Computed values

* m-HfO2, Sr_Hf-Sc_Hf complex: r2SCAN (remark: the host may rearrange around Sc_Hf–Sr_Hf(-1)) metastable E(−/2−) - E_VBM 0.74 eV